Calculated properties

- Cu3Si4 (space group I4/mmm): DFT (r2SCAN) near-Fermi-level density of states (DOS, window half-width ≈ 0.2 eV) 0.349 states/eV per atom
- Cu2YLaS4 (space group P-3m1), (11-20)-plane biaxial strain: -0.75%: PET-OMat-S+D3(BJ) (machine-learned potential) volume per atom 26.6 Å³/atom